Simulation summary

When the Si adatom on Si-terminated C11b MoSi2(101) (ideal cut, lowest-energy termination) is calculated with RPBE (remark: not checked against measurements; this ideal face wouldn't be stable in equilibrium; may not be converged with the cell's size), the E_form^eff (T = 300 °C, vs. bulk crystal at exact stoichiometry) is -0.50 eV.